Simulation summary

[HSE06] Sn2NiF6 (P-3, #147): calculated E_gap = 4.58 eV
[PBEsol] RbNa2SbO4 (100) (I-42m, #121), 11.9 Å thick layer: specific surface energy = 0.49 J m-2
[r2SCAN+SOC] Zr2BN (001) (Cmcm, #63), 6.4 Å thick layer: electron work function = 3.36 eV
[r2SCAN+D3(BJ)-ATM+SOC] V5Ge (100) (Cmmm, #65), 6.2 Å thick layer: electron work function = 4.91 eV
[r2SCAN] SrSi2 (R-3m), neutral Si vacancy (site 1 of 2), 24-atom cell: average outward breathing displacement of the defect's nearest neighbours = 0.241 Å, maximum atomic displacement in the host lattice = 0.250 Å
[MACE-MPA-0 (machine-learned potential)] CsKNa2Te2 (10-10) (P-3m1, #164), 13.9 Å thick layer: specific surface energy = 0.43 J m-2
[r2SCAN] SrHg2In2 (I4/mmm), Sn substituting for In, 1 in 10: energy of substitution = 0.22 eV
[HSE06] pyrochlore Lu2Ge2O7: calculated E_gap = 5.23 eV